Calculated properties

| Compound | Case | Theory | Remark | Elastic constant C44 [GPa] | Elastic constant C55 [GPa] | Elastic constant C66 [GPa] |
|---|---|---|---|---|---|---|
| polar Pca2₁ phase of Hf$_{0.25}$Zr$_{0.75}$O$_{2}$ with 6.25 cat.% Ti | no applied stress, random alloy modelled by one Zr$_{23}$Hf$_{7}$Ti$_{2}$O$_{64}$ SQS, single-domain, axis convention: 1 the longest axis, 3 parallel to P on the fluorite-referenced branch | PBEsol | not checked against measurements | 81 | 77 | 119 |
| polar Pca2₁ phase of ZrO$_{2}$ with 6.25 cat.% Ca and 6.25 cat.% Mo | no applied stress, random alloy modelled by one Zr$_{28}$Ca$_{2}$Mo$_{2}$O$_{64}$ SQS, single-domain, axis convention: 1 the longest axis, 3 parallel to P on the fluorite-referenced branch | LDA | not checked against measurements | 79 | 83 | 118 |
| polar orthorhombic (space group No. 29) Hf$_{0.5}$Zr$_{0.5}$O$_{2}$ with Sr on 3.12% of cation sites, compensating V_O on 1.56% and uncompensated V_O on 1.56% of O sites | no applied stress, random alloy modelled by one Zr$_{16}$Hf$_{15}$SrO$_{62}$ SQS, single-domain, axis convention: 1 the longest axis, 3 parallel to P on the fluorite-referenced branch | HSE06 | not checked against measurements | 84 | 72 | 113 |
| polar Pca2₁ phase of HfO$_{2}$ with 6.25 cat.% Ca and 12.5 cat.% Ta | no applied stress, random alloy modelled by one Hf$_{26}$Ta$_{4}$Ca$_{2}$O$_{64}$ SQS, single-domain, axis convention: 1 the longest axis, 3 parallel to P on the fluorite-referenced branch | HSE06 | not checked against measurements | 90 | 76 | 120 |
| polar orthorhombic (Pca21) Hf0.5Zr0.5O2 with Ta on 12.5% of the cation sites and N on 6.25% of the anion sites | stress-free, one quasi-random Hf14Zr14Ta4O60N4 cell, single domain, axis 1 the long one and 3 along the polarization as counted from fluorite | PBEsol | not checked against measurements | 86 | 89 | 127 |
| polar o-phase ZrO$_{2}$ (Pca21, No. 29) with S at an anion-site fraction of 1.56% | cell and ions relaxed to zero stress, Zr$_{32}$O$_{63}$S cell, single-domain state, 1 along the long axis, 3 along P measured from the fluorite phase | r2SCAN+rVV10 | not checked against measurements | 84 | 89 | 123 |
| polar Pca2₁ phase of Hf$_{0.5}$Zr$_{0.5}$O$_{2}$ with 3.12 cat.% Zn and 3.12 cat.% W | no applied stress, random alloy modelled by one Hf$_{15}$Zr$_{15}$ZnWO$_{64}$ SQS, single-domain, axis convention: 1 the longest axis, 3 parallel to P on the fluorite-referenced branch | PBEsol | not checked against measurements | 81 | 82 | 113 |
| 6.25 cat% La-doped polar orthorhombic HfO$_{2}$ (Pca21) with charge-compensating vacancies on 1.56% of the oxygen sites and dopants sequentially filling neighboring cation layers perpendicular to the c axis | cell and ions relaxed to zero stress, Hf$_{30}$La$_{2}$O$_{63}$ cell, single-domain state, 1 along the long axis, 3 along P measured from the fluorite phase | HSE06 | not checked against measurements | 91 | 82 | 119 |
| Ho-doped polar orthorhombic Hf$_{0.5}$Zr$_{0.5}$O$_{2}$ (Pca2₁) with Ho on 12.5% of cation sites and charge-compensating vacancies on 3.12% of O sites | no applied stress, random alloy modelled by one Hf$_{14}$Zr$_{14}$Ho$_{4}$O$_{62}$ SQS, single-domain, axis convention: 1 the longest axis, 3 parallel to P on the fluorite-referenced branch | HSE06 | not checked against measurements | 76 | 57 | 97 |